Compound & Space group & System & Theory & Theoretical band gap [eV] & measured \\
\hline
Se & P3121 & +1.5% biaxial strain in the (0001) plane & r2SCAN+rVV10 & 1.17 & unstrained Se (hexagonal, P3121): band gap 1.74 eV (300 K, direct) \\
FeNiB2 & Pmc21 & +1.6% uniaxial strain along [010], other dimensions held & GGA-PBEsol & 0.00 & - \\
orthorhombic HfTaNbZrO$_8$ & Cmm2 & +3% uniaxial strain parallel to [100] & revPBE & 0.00 & - \\
ScAlO3 & R3c & at 6 GPa & GW (G₀W₀@PBE) & 7.34 & - \\